Calculated properties

When Cr-site vanadium in cubic Laves phase TiCr2 (1 in 16) is calculated with LDA, the electronic DOS in a window of about ±0.4 eV centered on the Fermi energy is 0.719 states/eV per atom.
When a neutral Ti vacancy in ScTi2PtN [I4/mcm] (30-atom cell) is calculated with r2SCAN+SOC, the electronic DOS in a window of about ±0.4 eV centered on the Fermi energy is 0.623 states/eV per atom.
We ran HSE06 on the point defect Ca_Au (q = 0) (next to 12 Au) in cubic CaAu7 [Fm-3m, #225] (32-atom cell) and found that its electronic DOS in a window of about ±0.4 eV centered on the Fermi energy is 0.281 states/eV per atom.
When the point defect Ni_Nb (7-fold site) in tetragonal Nb5Se4 [I4/m, #87] (1 in 15) is calculated with PBEsol, the electronic DOS in a window of about ±0.4 eV centered on the Fermi energy is 0.497 states/eV per atom.
We ran HSE12 on the point defect Zr_Pt in tetragonal Pt2Si (1 in 16) and found that its electronic DOS in a window of about ±0.4 eV centered on the Fermi energy is 0.302 states/eV per atom.
We ran HSE12s on YMo2Si2C [P4/mmm] and found that its electronic DOS in a window of about ±0.4 eV centered on the Fermi energy is 0.362 states/eV per atom.
We ran LDA on trigonal NbSn4S8Se2 [P-3m1, #164] and found that its electronic DOS in a window of about ±0.4 eV centered on the Fermi energy is 0.191 states/eV per atom.
When the point defect Ta_Nb in cubic NbCo7 [Fm-3m, #225] (1 in 4) is calculated with GAM, the electronic DOS in a window of about ±0.4 eV centered on the Fermi energy is 1.067 states/eV per atom, the spin polarisation in the vicinity of the Fermi level is -78.43 %, the total magnetic moment per cell is 37.61 μ_B and the largest local spin magnetic moment μ_spin is 2.041 μ_B.
When the point defect V_Ba (q = 0) in tetragonal Ba2LaCo2TaO8 [P4/mmm, #123] (28-atom cell) is calculated with HSE06 (remark: doubtful: the run may have ended in a false, metastable or unconverged electronic or spin state), the electronic DOS in a window of about ±0.4 eV centered on the Fermi energy is 0.077 states/eV per atom, the spin polarisation in the vicinity of the Fermi level is -46.55 %, the total magnetic moment per cell is 12.73 μ_B and the largest local spin magnetic moment μ_spin is 2.974 μ_B.
We ran HSE03 on Bi substituting for Sb in Sr2Rh5Sb4 [Fmmm] (1 in 12) and found that its electronic DOS in a window of about ±0.4 eV centered on the Fermi energy is 0.443 states/eV per atom.
We ran PBEsol on Y3CuGa2Al3 [P31m] and found that its electronic DOS in a window of about ±0.4 eV centered on the Fermi energy is 0.408 states/eV per atom.
When the point defect Al_Si in orthorhombic SrRh2SiGe [Cmme, #67] (1 in 6) is calculated with HSE06, the electronic DOS in a window of about ±0.4 eV centered on the Fermi energy is 0.328 states/eV per atom.
We ran BEEF-vdW on monoclinic Au5Ag5Sn2 [C2/m, #12] and found that its electronic DOS in a window of about ±0.4 eV centered on the Fermi energy is 0.283 states/eV per atom.
We ran r2SCAN+D3(BJ)-ATM on the point defect Li_Ti in C54 TiSi2 [Fddd, #70] (8.33% Li) and found that its electronic DOS in a window of about ±0.4 eV centered on the Fermi energy is 0.358 states/eV per atom.
When the point defect Sb_Si in tetragonal TiTa2Si2 [P4/mbm, #127] (1 in 12) is calculated with AM05, the electronic DOS in a window of about ±0.4 eV centered on the Fermi energy is 0.445 states/eV per atom.
When triclinic Ba2Ru7O18 [P-1, #2] is calculated with r2SCAN+D3(BJ)-ATM (remark: doubtful), the electronic DOS in a window of about ±0.4 eV centered on the Fermi energy is 0.339 states/eV per atom, the spin polarisation in the vicinity of the Fermi level is -14.57 % and the largest local spin magnetic moment μ_spin is 1.280 μ_B.
We ran HSEsol on a neutral Ti-on-Ta antisite (site 1 of 2) in TiTaC [R3m] (24-atom cell) and found that its electronic DOS in a window of about ±0.4 eV centered on the Fermi energy is 0.438 states/eV per atom.
We ran WC on tetragonal PdCuAl2 [P4/mmm, #123] and found that its electronic DOS in a window of about ±0.4 eV centered on the Fermi energy is 0.208 states/eV per atom.
When a neutral C interstitial in ZrPd2P2 [P-3m1] (30-atom cell) is calculated with PBEsol, the electronic DOS in a window of about ±0.4 eV centered on the Fermi energy is 0.516 states/eV per atom.
We ran r2SCAN on orthorhombic RuNiCu2Al4 [Amm2, #38] and found that its electronic DOS in a window of about ±0.4 eV centered on the Fermi energy is 0.297 states/eV per atom.
When the point defect B_i (q = 0) in trigonal La2Pd6B [P-3m1, #164] (27-atom cell) is calculated with r2SCAN+SOC, the electronic DOS in a window of about ±0.4 eV centered on the Fermi energy is 0.283 states/eV per atom.
When the point defect V_Al (q = 0) in trigonal Y3AuAl3Si2 [P31m, #157] (54-atom cell) is calculated with TM, the electronic DOS in a window of about ±0.4 eV centered on the Fermi energy is 0.434 states/eV per atom.
We ran r2SCAN on a neutral H interstitial in Fe4CoNi3B4 [Amm2] (36-atom cell) and found that its electronic DOS in a window of about ±0.4 eV centered on the Fermi energy is 0.563 states/eV per atom, its spin polarisation in the vicinity of the Fermi level is -47.55 %, its total magnetic moment per cell is 33.38 μ_B and its largest local spin magnetic moment μ_spin is 2.458 μ_B.
We ran MS0 on the point defect Hg_Ga in tetragonal LaAuGa2Al4 [P4/mmm, #123] (1 in 8) and found that its electronic DOS in a window of about ±0.4 eV centered on the Fermi energy is 0.238 states/eV per atom.
We ran r2SCAN on a neutral Ag vacancy in Ba2SrAg6 [P-31m] (27-atom cell) and found that its electronic DOS in a window of about ±0.4 eV centered on the Fermi energy is 0.413 states/eV per atom.
We ran PBEsol on the point defect N_i (q = 0) in tetragonal TiVGe [I4/mmm, #139] (30-atom cell) and found that its electronic DOS in a window of about ±0.4 eV centered on the Fermi energy is 0.540 states/eV per atom.
We ran TM on the point defect V_Te (q = 0) (site 1 of 3) in trigonal ZrTaSeTe3 [P3m1, #156] (24-atom cell) and found that its electronic DOS in a window of about ±0.4 eV centered on the Fermi energy is 0.379 states/eV per atom.
When a neutral Cu vacancy (site 3 of 3) in NiCu3 [C2/m] (32-atom cell) is calculated with BLYP, the electronic DOS in a window of about ±0.4 eV centered on the Fermi energy is 0.514 states/eV per atom.
We ran HSE06 on the point defect V_Nb (q = 0) (8-fold site) in tetragonal Nb3Ru4Cu [I4/mmm, #139] (32-atom cell) and found that its electronic DOS in a window of about ±0.4 eV centered on the Fermi energy is 0.315 states/eV per atom.
We ran PBEsol on the point defect V_Al (q = 0) (site 1 of 3) in tetragonal Ba2Ag3Al4Sn [P-4m2, #115] (30-atom cell) (remark: doubtful: it relaxed to a cell whose proportions differ from the given one's by over 8%) and found that its electronic DOS in a window of about ±0.4 eV centered on the Fermi energy is 0.545 states/eV per atom.
When rhombohedral AuCuSn2 [R-3, #148] is calculated with LDA, the electronic DOS in a window of about ±0.4 eV centered on the Fermi energy is 0.346 states/eV per atom.
We ran r2SCAN on cubic V12Ge3As [Fm-3, #202] and found that its electronic DOS in a window of about ±0.4 eV centered on the Fermi energy is 1.107 states/eV per atom and its alloy formation enthalpy from the Pm-3n parent compounds V3Ge and V3As is -2.543 meV/atom.